DFT results

At the optB86b-vdW on r2SCAN geometries level, Au migration by the vacancy mechanism in NbC (Fm-3m) (on C's site, paired with a vacancy of C, rich limits set by the pure elements or spontaneous vacancies, ignoring other compounds) (remark: the same calculation in r2SCAN missed its lab check; diffusion in real samples may be far faster) shows an E$_a$ for diffusion, equilibrium c$_v$, Nb-rich of 3.32 eV and an E$_a$ for diffusion, equilibrium c$_v$, C-rich of 3.45 eV.